[DFT-PBEsol] NiSi in Pnma, #62, F randomly substituted for Si, 12.0 per 100 lattice sites, or 24% of the Si sites (remark: the lattice partly rebuilt itself on relaxing; a cell changed shape, which a film might not allow; not fully relaxed): d_min(F–F) = 2.37 angstrom, shortest F–Si distance = 1.64 angstrom, shortest F–Ni distance = 1.87 angstrom, d_min(Si–Si) = 2.43 angstrom, shortest Si–Ni distance = 2.15 angstrom, d_min(Ni–Ni) = 2.35 angstrom
[rev-vdW-DF2] H₂O₂ adsorbed on Ir(111) precovered with 1.9 hfac per nm², 1.61 nm² cell, hfac: hexafluoroacetylacetonate (remark: this method missed its lab check on clean surfaces; an adsorbed state may be short-lived; the clean surface's cell may differ in width): E_ads − E_ads(clean surface), positive if weaker = -0.22 eV
[HSE06 on r²SCAN+rVV10 geometries] Hf₀.₅Zr₀.₅O₂, tetragonal, S.G. P42/nmc, cation sites 6.25% Mg and 12.5% Nb, stress-free, one quasi-random Hf13Zr13Nb4Mg2O64 cell (remark: the same calculation in r2SCAN+rVV10 missed its lab check; the tetragonal cell is distorted, and is tetragonal only on average): ΔE relative to the polar Pca2_1 phase = 31.8 meV per formula unit
[HSE06 on r²SCAN geometries] Ga-Zn-O in the amorphous phase (Ga:Zn at. ratio 1:1), Zn atom (bonded to 3 O at 1.90 to 1.94 Å), defect-free, quenched sample 5 (remark: such values missed their lab check; a learned potential made the glass): C_Q (e²qQ/h) of ⁶⁷Zn = 49.8 MHz